Calculated properties

Formula & Space group & Case & Theory & Remark & Result \\
\hline
HF + SiF$_3$(PH$_2$) → SiF$_4$ + PH$_3$ (in water) & - & undissociated molecules at 1 mol/L in pure water, no explicit solvent & DLPNO-CCSD(T)/CBS//B3LYP-D4 plus ωB97M-V/SMD solvation & checked against only a few measurements; the continuum hydrates HF too weakly & free energy of reaction ΔG$_r$ (T = 25 °C) -106.9 kJ mol⁻¹ \\
fluorinated monoclinic HfO$_2$($\bar{1}$11) surface (18.3 F/nm²) & - & surface Hf atom (bonded to 3 O and 4 F, and to N of the adsorbate; 2.2 Å below the adsorbate-free surface's top heavy atom) beside intact adsorbed benzotriazole, coverage 0.76 per nm² & r²SCAN ΔSCF on r²SCAN+rVV10 geometries & its lab check passed, but had no case like this; the surface is metastable, as it has a lower form; a bond of the surface opens; less sure for a transition metal in a compound & binding energy offset of the hafnium 4f7/2 photoemission peak from the substrate's own peak 0.72 eV; Hf 4f7/2 BE shift from the substrate line (initial-state part only) 0.53 eV; final-state relaxation term in BE(Hf 4f7/2) − BE(substrate Hf 4f7/2) 0.19 eV \\
a 3-atom Pt cluster on bare C54-TiSi2(001) & - & lowest form found, including any reaction with the surface & r²SCAN+rVV10 & may include a change of the surface itself; it reacts with the surface, and a lower structure may well be missing; the thin slab distorts; the surface is metastable, as it has a lower form & minimum Pt–Pt distance within the cluster 3.11 angstrom; closest contact with a surface Si atom 2.24 angstrom; net atomic charge summed over the cluster, Bader method -4.56 e; m$_s$ of the cluster (Hirshfeld, net) 0.0 Bohr magnetons; cluster–support adhesion energy, E$_{adh}$ (gas-phase cluster fixed in the adsorbed geometry as reference, positive for binding) 19.32 eV \\
Y interstitial in hydrogenated amorphous silicon (a-Si:H, 10 at.% H) & - & charge +3, Fermi level at mid-gap, mean over cells' lowest sites & r²SCAN & not checked against measurements; a learned potential made the glass; the glass settled further in some cells & insertion energy relative to bulk Y -0.24 eV; solution energy relative to an isolated Y atom -4.35 eV \\
gallium zinc oxide (amorphous, 2 Ga per 1 Zn) & - & Zn atom (bonded to 4 O and 1 H; to 5 O without the defect; 1.92 Å from the defect) at an O vacancy holding one H (charge +1; as H on metal; the missing O was bonded to 2 Ga and 1 Zn; nearest metals Ga at 1.7 Å, Zn at 2.0 Å, Ga at 2.5 Å, Zn at 2.9 Å and Ga at 3.1 Å) & r²SCAN & such values missed their lab check; a learned potential made the glass; includes a lasting rearrangement of the glass & C_Q(⁶⁷Zn) 21.5 MHz; quadrupolar asymmetry parameter η$_Q$ 0.53 \\
scission of SiH$_3$N(CH$_3$)$_2$* into N(CH$_3$)$_2$* and SiH$_3$* on Si-terminated MoSi$_2$ (112) in its tetragonal form, precovered with 8.1 Cl atoms per nm² & - & 1.24 nm² cell & r²SCAN+rVV10//rev-vdW-DF2 & the same calculation in rev-vdW-DF2 missed its lab check on clean surfaces' barriers; the layer has a lower arrangement that the search missed; the surface itself rearranges; the layer rearranges into a higher form than its reference, and a lower one may exist; may include a further rebuilding of the surface & apparent activation energy relative to the gas-phase reactant 2.92 eV \\
Ti–O bond cleavage in Ti(OH)F$_2$-OTi(OH)$_3$ (a cluster model of TiO$_2$) by HF together with H$_3$O⁺ in aqueous solution & - & 3 further explicit waters, etchant at 1 mol/L, its parts already together, a path on which the metal first binds the new group & ωB97M-V/SMD//B3LYP-D4 & this method missed its lab check; the metal has fewer neighbors than in many solids, so may react far more easily than its film; the metal may hold too few waters; ωB97M-V's barriers on metals are below measured ones; forms with a further bridge, which can be much lower, were left out & gas-phase electronic component of the free-energy barrier at 25 °C 76.5 kJ mol⁻¹; contribution of implicit solvation to the free energy of activation at 25 °C -14.4 kJ mol⁻¹; zero-point component ΔE$_{ZPE}$ of the Gibbs activation energy at 25 °C -5.8 kJ mol⁻¹; ΔH‡_thermal (25 °C, excl. ZPE) -1.3 kJ mol⁻¹; activation entropy term −TΔS‡ at 25 °C 1.9 kJ mol⁻¹ \\
a-Ta$_2$O$_5$ functionalized with OH at 4.7 groups/nm² & - & C atom (in C4H14N2OZr; bonded to 3 H and N; one of 4 alike) of the adsorbed product of the step O-Zr(NMe2)3* + H2O → O-Zr(NMe2)2(OH)* + HNMe2 (earlier: Zr(NMe2)4 binds at O-H and loses NMe2 as HNMe2), coverage 0.79 per nm² & HSE06 ΔSCF on r²SCAN+rVV10 geometries & not checked against measurements; one small patch, and a learned potential made the glass; the surface is metastable, as it has a lower form; one NMe2 had taken a further hydrogen beforehand, which the equation doesn't show; the product may have lower forms & ΔBE C 1s vs. isolated Zr(NMe2)4 molecule (C bonded to 3 H and N, 8-atom average) -0.27 eV \\
HfZrO$_4$ (hafnium zirconate) & Pc & complex formed by an interstitial H atom and substitutional Y on the Zr site, polar orthorhombic phase, Hf and Zr in alternate (001) planes, charge -1, spin 1/2, about C1 symmetry, nucleus: Zr with 7 O at 2.04 to 2.31 Å, 3.55 Å from the atom with the most spin & DD-PBE0 on HSE06 geometries & hardly checked against measurements for such a metal; this charge is never the stable one; much of the isotropic part may be the PAW potential's error; the isotropic part is numerically unsure by about 3 MHz; the orbital term is left out, and may be large; the isotropic part lacks core polarization & isotropic ⁹¹Zr HFCC -10.3 MHz \\
acetylacetone (enol) adsorbed on bare α-Al2O3(1-102) & - & coverage 0.82 per nm², reacted: split into C5H7O2 (on Al) and H (on O), 1 O-H bond opened & rev-vdW-DF2//r²SCAN+rVV10 & other products may be lower & adsorption energy with surface reaction, referenced to the gas-phase molecule (exothermic negative) -2.65 eV \\
clean Ir(111) & - & band of the symmetric Ir-Si stretch of SiH bonded to three Ir (one mode per cell) at the reacting site after the step SiH3* → SiH2* + H* (earlier: SiH4 dissociates at its bond to H), 1.0 nm² cell & r²SCAN+rVV10 & not checked against measurements; one H had left the Si atom beforehand, which the equation doesn't show; the product may have lower forms & IR intensity per cell with the field normal to the surface 6.0 km/mol \\
clean Cu(111) & - & ordered monolayer of the phosphonic acid C6H2F5O3P (R-PO(OH)2 → RPO3H* + ½ H2, R = pentafluorophenyl) & BEEF-vdW on rev-vdW-DF2 geometries & not checked against measurements; a small difference, which magnifies errors & reaction energy ΔE$_r$ per molecule inserted into the monolayer (from 3.04 to 3.64 molecules/nm², negative if downhill) -1.3 eV \\
W (wolfram) & Pm$\bar{3}$n & Mn on a lattice site, the lowest of the inequivalent sites & RPBE on r²SCAN geometries & not checked against measurements & heat of solution of Mn from bulk manganese 0.24 eV \\
the reaction Rh(cod)* + O* → Rh* + cyclo[CH(O)CH2CH2CHCHCH2CH2CH]* on Rh(100) & - & cod: 1,5-cyclooctadiene & RPBE//rev-vdW-DF2 & this method puts whole depositions too far uphill & surface reaction energy ΔE, each adsorbate in its own cell 1.46 eV \\
bare, unpassivated (10$\bar{1}$0) AlN & - & O atom (in C12H10Co2O6; bonded to C; 4.1 Å above the adsorbate-free surface's top heavy atom) of reacted dicobalt hexacarbonyl tert-butylacetylene (rearranged), coverage 0.59 per nm² & HSE06 ΔSCF on r²SCAN+rVV10 geometries & its lab check passed, but had no case like this; other products may be lower; less sure, as electrons probably drifted into a level that the hole pulls down & O 1s binding energy (referenced to the vacuum level of the adsorbate-free surface, calibrated to one measured line) 539.20 eV \\
ZrSiO$_4$ (zirconium(IV) silicate) & I4$_1$/amd & complex formed by substitutional P on the Si site and substitutional Al on the Si site, charge 0 & r²SCAN & - & atoms-in-molecules (AIM) charge of one oxygen atom 1.8 Å from the defect's center -1.49 e; atoms-in-molecules (AIM) charge of one oxygen atom 1.9 Å from the defect's center -1.42 e; O Bader charge (mean of 2 atoms, 2.0 Å from defect centre) -1.49 e; O Bader charge (mean of 2 atoms, 2.1 Å from defect centre) -1.42 e; Zr Bader charge (mean of 2 atoms, 2.8 Å from defect centre) 2.74 e; atoms-in-molecules (AIM) charge of one oxygen atom 3.3 Å from the defect's center -1.49 e \\
H_Pt defect 4.6 Å below the Pt(111) surface & - & H sits at the side of the vacancy, whose formation is included & BEEF-vdW on rescaled rev-vdW-DF2 geometries & the same calculation in rev-vdW-DF2 missed its lab check on pure metals & energy to substitute H for Pt, with H from ½ H$_2$(g) and Pt returned to Pt(s) 0.77 eV \\
gas-phase protolysis MoH(NH2)Cp2 + NH3 → Mo(NH2)2Cp2 + H2 & - & - & transition-state theory with Eckart tunneling on r²SCAN-D4//ωB97X-D3(BJ) & the same calculation in ωB97M-V missed its lab check on rates & base-10 logarithm of the limiting high-pressure rate constant k$_∞$ in cm³ molecule⁻¹ s⁻¹ at 100 °C -35.8; base-10 logarithm of the limiting high-pressure rate constant k$_∞$ in cm³ molecule⁻¹ s⁻¹ at 200 °C -31.1; base-10 logarithm of the limiting high-pressure rate constant k$_∞$ in cm³ molecule⁻¹ s⁻¹ at 300 °C -28.0; base-10 logarithm of the limiting high-pressure rate constant k$_∞$ in cm³ molecule⁻¹ s⁻¹ at 400 °C -25.7 \\
rutile tin(IV) oxide & P4$_2$/mnm & substitutional Os on the Sn site, net spin 2 μB at charge +2 and 3 μB at charge +1, in a metastable form at charge +2 & HSE06 & such barriers missed their lab check, and real ones can be far lower & classical barrier to electron trapping by the defect in charge state +2, from configuration-coordinate curves 0.37 eV; nonradiative electron capture barrier in the Marcus approximation, charge state +2 before capture 0.45 eV; classical barrier to hole trapping by the defect in charge state +1, from configuration-coordinate curves 0.00 eV; Marcus hole-capture barrier, q = +1 0.00 eV \\
amorphous multicomponent oxide with In, Ga and Zn cations in a mole ratio of 3:2:1 & - & O atom (of a hydroxyl; neighbours Zn at 2.01 Å (which has 4 O), Ga at 2.03 Å (5 O), Zn at 2.12 Å (4 O); H at 0.992 Å; 0.99 Å from the defect) at interstitial H (charge +1; as a hydroxyl; nearest metals Ga at 2.4 Å, Zn at 2.4 Å, Zn at 2.6 Å, In at 2.6 Å and In at 2.7 Å), 1 eV broadening, energy scale calibrated to ZnO's measured peak & r²SCAN with half a core hole & not checked against measurements; a learned potential made the glass & X-ray absorption cross-section σ at O K-edge peak 1 of 2 0.74 Mb; peak absorption cross section at the oxygen K edge (2nd peak out of 2) 1.48 Mb \\
gaseous Co(NH2)(cod) & - & name: amido(1,5-cyclooctadiene)cobalt & r²SCAN-D4//ωB97X-D3(BJ) & the singlet is spin-contaminated, so the true gap may differ much & relative electronic energy of the singlet (triplet = 0) 0.21 eV \\
Mo/o-HfO$_2$/Mo stack in short circuit ((001)-oriented Pca2_1 film, (110)-oriented metal) & - & 8 cation planes thick, bcc Mo strained to fit the film, abrupt single-domain model, polarization counted from cubic fluorite, with 1/2 O added for each outermost cation at its top interface, polarized toward the top interface & PBEsol on r²SCAN+rVV10 geometries & not checked against measurements; includes any change in the interface's reconstruction & uncorrected reaction energy for adding oxygen to the stoichiometric interface from O$_2$ at 0 K -4.06 eV per O added \\
ScAl & Pm$\bar{3}$m & vacancy-mediated Ta diffusion, on Al's site, paired with a vacancy of Al & PBEsol on r²SCAN geometries & the same calculation in r2SCAN missed its lab check; the whole cell distorts, so it may depend on the cell's size; an upper bound & activation energy of diffusion at a fixed vacancy concentration 2.87 eV \\
amorphous In-Ga-Zn oxide (In:Ga:Zn = 1:1:4) & - & In atom (bonded to 5 O; 3.45 Å from the defect) at interstitial H (charge -1; as H on metal; nearest metals Zn at 1.8 Å, Ga at 1.8 Å, Zn at 2.2 Å, Zn at 2.5 Å and Zn at 2.7 Å) & r²SCAN & not checked against measurements; a learned potential made the glass; usually not the lowest form at this charge; without the cell's charged background, about 0.2 eV higher per unit of positive charge; with the core hole its sign may differ & initial-state indium 1s core-electron binding energy minus its mean value in the film without defects 0.17 eV; initial-state In 1s core-level shift (CLS) from the same atom's binding energy in the pristine structure -0.01 eV \\